Computed values

crystal	symmetry	case	functional	result
YPd2Al3	P6/mmm	under biaxial strain of -1.5% in the (10-10) plane	DFT (r2SCAN)	density of states N(E) averaged over approximately E_F ± 0.2 eV 0.395 states/eV per atom; elastic strain energy 6.764 meV/atom; mean in-plane stress σ_∥ (positive = tensile) -4.031 GPa
RbBC	P63/mmc	-	hybrid DFT (HSE06)	formation energy from the elements 0.48 eV atom⁻¹